LaNi2B2C (lanthanum nickel borocarbide) (I4/mmm) was studied in PET-OMat-S (machine-learned potential), where its energy of formation equals -0.5 eV per atom.
Within DFT (PBEsol), AuGa3 (Amm2) is found to have an energy of formation of -0.1 eV per atom.
TiSiO4 (F-43m) (on the lattice of SnSiO4) was studied in DFT (PBEsol), where its theoretical smallest direct gap equals 3.833 eV.
Within LAK, a sheet of Bi6SSe4Te4 is found to have a theoretical band gap of 1.4 eV.
Within DFT-LDA, ScTlS2 (P63/mmc) (biaxial ε∥ = +1%, (10-10) plane) is found to have a volume of 22 Å³ per atom.
Within DFT (PBE), Ba2AgSb (Fm-3m) (+3.38% shear deformation between [110] and [001]) (remark: without LO-TO splitting) is found to have a top optical phonon of 94 cm⁻¹.
W3MoTe8 (Pm) (-1% uniaxial strain along [100]) was studied in PBE+D3(BJ), where its lattice constant a equals 6.216 Å, its lattice constant b equals 3.493 Å, its lattice constant c equals 13.56 Å, its density equals 9.409 g/cm³, its mean distance to the nearest neighbour equals 2.742 Å and its shortest distance from Te to its first shell of neighbours equals 2.707 Å.
KLa2TaO6 (P21/c) was studied in DFT (PBEsol), where its energy of formation equals -3.1 eV per atom.
Within PET-MAD-S 1.6 (machine-learned potential), SiGe (P-3m1) is found to have a bulk modulus of 77 GPa.
Within SCAN, PbFCl (P63/mmc) (+1% strain along the [0001] axis, no transverse cell relaxation) is found to have a hole mass (harmonic mean over directions) of 0.899 m_e, an energy relative to the unstrained cell of 0.055 meV/atom and a uniaxial stress, positive in tension of 0.482 GPa.
Within MS2, CuNiMn4O8 (F-43m) is found to have a net moment of 0.7 μB per atom.
In5GaAs6 (Cm) (biaxial ε∥ = +1.2%, (001) plane) was studied in r2SCAN meta-GGA, where its volume equals 28 Å³ per atom.
Within DFT (PBE), a sheet of PtMoTe4 (remark: doubtful) is found to have a work function of 4.3 eV.
Within SCAN, Ge2STe (Pm) (biaxial ε∥ = +0.8%, (100) plane) is found to have a theoretical smallest direct gap of 0.410 eV.
A sheet of Sn2BiNbO6 was studied in r2SCAN meta-GGA, where its lattice constant a equals 5.556 Å, its mean distance to the nearest neighbour equals 2.068 Å, its height between the outermost atoms equals 4.410 Å, its shortest distance from Sn to its first shell of neighbours equals 2.152 Å and its longest distance from Sn to its first shell of neighbours equals 2.152 Å.
Mn2Co4TlGa (R-3m) was studied in WC, where its net moment equals 1.1 μB per atom.
Within DFT (PBEsol), Sn3Si2 (Cm) (-3% biaxial strain in the (001) plane) is found to have a volume of 27 Å³ per atom.
Within PBE+D3(BJ), Mo2SSe2Te (P3m1) (under uniaxial strain of -0.75% in the [0001] direction) is found to have a volume of 20 Å³ per atom.
Within DFT (PBE), Ge2Si3 (R-3m) (remark: doubtful: the gap is so narrow that the bands may be inverted) is found to have a hole mass (harmonic mean over directions) of 0.129 m_e.
Zr2PtNiSn2 (R3m) (under uniaxial strain of +1.5% in the [1-100] direction) was studied in GW (G0W0@PBE), where its theoretical smallest direct gap equals 1.260 eV.
AgCuIn (I4mm) was studied in r2SCAN meta-GGA, where its density of states within about 0.2 eV of the Fermi level equals 0.234 states/eV per atom and its mean Fermi velocity equals 12.63 10⁵ m/s.
Within PET-OMAD-S (machine-learned potential), TaMoN2 (P3m1) (under uniaxial strain of +1% in the [0001] direction) is found to have a volume of 10 Å³ per atom.
CaMnO3 (I4/mcm) was studied in vdW-DF-cx (remark: doubtful), where its mean electron mass equals 0.38 electron masses.
La2PbSnO6 (R-3) was studied in DFT (PBE), where its lattice constant a equals 6.220 Å, its lattice constant c equals 14.84 Å, its density equals 7.011 g/cm³ and its mean distance to the nearest neighbour equals 2.207 Å.
CdB2CSn (Ima2) (at a pressure of 9 GPa) was studied in DFT (PBE), where its density of states within about 0.2 eV of the Fermi level equals 0.329 states/eV per atom.
PbSiC2 (P63mc) (on the lattice of SnSiC2) was studied in DFT (PBE), where its mean distance to the nearest neighbour equals 1.942 Å and its mean distance from the Pb site to its 4 nearest neighbours equals 2.171 Å.
InAlO3 (R3c) (at the lattice parameters of BiAlO3) was studied in DFT (PBE), where its hole mass (harmonic mean over directions) equals 2.829 m_e.
Ti5Al2C3 MAX phase (biaxial ε∥ = +2%, (0001) plane) was studied in DFT (PBEsol), where its density of states within about 0.2 eV of the Fermi level equals 0.301 states/eV per atom.
LuTiAl2O6 (P4/mmm) was studied in DFT (PBEsol), where its net moment equals 0.1 μB per atom.
Within MEAM (force field), FeMn (Pm-3m) is found to have a volume of 12 Å³ per atom.
Within DFT (PBEsol), AlW2Mo3 (Pm) (biaxial ε∥ = +2%, (100) plane) is found to have a density of states within about 0.2 eV of the Fermi level of 0.576 states/eV per atom, an energy relative to the unstrained cell of 16.79 meV/atom and a mean in-plane stress, positive in tension of 8.693 GPa.
HfNi3 (R-3m) was studied in r2SCAN meta-GGA, where its theoretical band gap equals 0.0 eV.